Crystal & Symmetry & Case & Theory & Remark & Result \\
\hline
ZnCd4Se5 & I-4 & - & HSE06 hybrid DFT & - & formation energy from the elements -0.77 eV per atom \\
SnGeS2Se2 & P21/m & Ga substituting for Sn, 1 in 4 & rVV10 & doubtful: the moment doesn't fit the electron count, so bands are partly filled on this k-mesh & total spin moment m$_s$ of the cell 0.778 Bohr magnetons; maximum local spin moment 0.176 Bohr magnetons \\
Y$_3$AlSe$_2$ & - & film with its surfaces parallel to the (001) planes, about 13 Å thick (on the ordered crystal's own axes), with La for the outermost Y & HSE06 hybrid DFT & - & mean density of states in a window of roughly ±0.2 eV centred on E$_F$ 0.143 states/eV per atom \\
La$_2$Rh$_2$Zn(001) & C2/c & 3.8 Å film & r2SCAN meta-GGA & - & surface energy 1.16 J m-2 \\
LaZnAl & P4/nmm & substitutional indium impurity at the aluminum site (In$_\text{Al}$), 1 in 8 & optB86b-vdW & - & mean density of states in a window of roughly ±0.4 eV centred on E$_F$ 0.827 states/eV per atom \\
Ga5As3Sb2 & I-4m2 & - & r2SCAN meta-GGA & - & average volume per atom 25.1 Å³ per atom \\
CdAlBiTe & R3m & - & r2SCAN meta-GGA & - & average volume per atom 33.5 Å³ per atom \\
Pd$_6$ZnIn$_5$(010) & C2/m & 6.8 Å film & DFT (PBEsol) & doubtful: the k-mesh, or the interpolation on it, may be too coarse & mean density of states in a window of roughly ±0.2 eV centred on E$_F$ 0.390 states/eV per atom \\
ordered Ga$_{0.8}$Al$_{0.2}$As$_{0.2}$Sb$_{0.8}$(010) & Cm & 6.4 Å film & HSE06 hybrid DFT & - & electron affinity χ 4.52 eV \\
SO$_3$ & P2$_1$/c & substitutional hydrogen impurity at the oxygen site (H$_\text{O}$) (site 1 of 3), 1 in 24 & DFT-LDA & doubtful: it includes the strain energy of another functional's geometry & energy of substitution 2.72 eV \\
ordered BeCu$_2$Sn$_{0.5}$Ge$_{0.5}$S$_4$ & C2 & - & HSE06 hybrid DFT & - & median of the optical transition energies 6.375 eV \\
Ca$_2$AgGa$_5$ & Cmcm & - & r2SCAN meta-GGA & - & elastic Debye temperature θ$_D$ 303.9 K \\
Ta$_4$VPd & Amm2 & - & MACE-MPA-0 (machine-learned potential) & - & formation energy from the elements -0.08 eV per atom \\
PbBi$_2$S$_4$ & R$\bar{3}$m & - & r2SCAN meta-GGA & - & calculated largest eigenvalue gap in the neighborhood of the Fermi level 1.106 eV; calculated E$_{gap}$ (HOMO-LUMO) 1.106 eV \\
Ta$_6$Ru$_7$ & R$\bar{3}$m & neutral tantalum monovacancy (V$_\text{Ta}$) (16-fold site), 52-atom cell & r²SCAN+SOC & - & mean density of states in a window of roughly ±0.4 eV centred on E$_F$ 1.042 states/eV per atom \\
NiCu5Al6 & Cmmm & - & HSE06 hybrid DFT & - & mean density of states in a window of roughly ±0.4 eV centred on E$_F$ 0.169 states/eV per atom \\
InBi(11$\bar{2}$0) & P$\bar{6}$m2 & 15.4 Å film & r2SCAN meta-GGA & - & mean density of states in a window of roughly ±0.2 eV centred on E$_F$ 0.411 states/eV per atom \\
Ta$_2$NbAg$_6$ & R$\bar{3}$m & - & r²SCAN+D3(BJ)+SOC & - & mean density of states in a window of roughly ±0.4 eV centred on E$_F$ 0.343 states/eV per atom; enthalpy of mixing ΔH$_{mix}$ from the P6/mmm end members NbAg$_2$ and TaAg$_2$ -0.832 meV atom⁻¹ \\
FrCuO(100) & Cmcm & 15.2 Å film & HISS+SOC & - & calculated E$_{gap}$ 2.02 eV \\
Pb5S3Se2 & I4/mmm & - & MACE-MPA-0 (machine-learned potential) & - & formation energy from the elements -0.55 eV per atom \\
ordered Hf$_{0.25}$Ti$_{0.75}$MoC$_2$ & P2/m & neutral carbon monovacancy (V$_\text{C}$) (site 3 of 3), 32-atom cell, from the pure elements & DFT (PBEsol) & - & formation energy -0.27 eV \\
LaY$_3$Au$_2$ & P4/mmm & - & DFT-LDA & - & mean density of states in a window of roughly ±0.4 eV centred on E$_F$ 1.034 states/eV per atom \\
AsP & P21/m & Ge substituting for As, 1 in 16 & r²SCAN+D3(BJ) & doubtful: it includes the strain energy of another functional's geometry & energy of substitution 0.20 eV \\
SrAuGa$_2$Sn(100) & Imm2 & 4.4 Å film & mBEEF & doubtful & mean density of states in a window of roughly ±0.2 eV centred on E$_F$ 0.459 states/eV per atom \\